DFT results

Compound & Case & Functional & Remark & Result \\
\hline
the reaction SiH3N(CH3)2* → SiH2N(CH3)2* + H* on Si-terminated MnP-type RhSi(011) (axes b < a < c) precovered with 3.8 CH2CHCH2 per nm² & 1.58 nm² cell & RPBE//rev-vdW-DF2 & the layer rearranges into a higher form than its reference, and a lower one may exist; an adsorbed state may be short-lived; it may split as it lands; the layer has a lower arrangement that the search missed; the reactant is unbound in this method, so this means little & activation energy (Ea) relative to the adsorbed reactant state 0.03 eV \\
α-quartz silica & S atom occupying an O lattice site neighboring a B atom occupying a Si lattice site, charge +2, spin 1/2, about C1 symmetry, nucleus: B with 3 O at 1.32 to 1.52 Å, part of the defect, 3.53 Å from the atom with the most spin & r2SCAN on HSE06 geometries & - & CQ(¹¹B) 3.09 MHz; ∫(ρ↑ − ρ↓) dV over the atom's Voronoi cell 0.000 electrons \\
CH3N(CH)CH adsorbate on the Al/Ru-terminated RuAl(110) facet & - & r2SCAN+rVV10//rev-vdW-DF2 & the same calculation in rev-vdW-DF2 missed its lab check; the slab's lower magnetic state isn't used & formation energy relative to CH4(g), NH3(g) and H2(g) 3.40 eV \\
a-InGaZnO (In:Ga:Zn = 5:1:3) & In atom (with a share of the trapped electrons; neighbours O at 2.08, 2.10, 2.14 and 2.25 Å; nearest metal In at 2.84 Å; 4.87 Å from the defect) at interstitial H (charge -1; as a hydroxyl; nearest metals In at 2.5 Å, In at 2.5 Å, Zn at 2.5 Å, In at 2.6 Å and In at 2.7 Å) & HSE06 ΔSCF on r2SCAN geometries & not checked against measurements; a learned potential made the glass; it may ionize in a larger cell; metals trap two of the electrons, and in HSE06 such forms are almost never as stable as charge +1; includes a lasting rearrangement of the glass; without the cell's charged background, about 0.2 eV higher per unit of positive charge & EB(In 3d) − ⟨EB(In 3d, defect-free film)⟩ -0.92 eV \\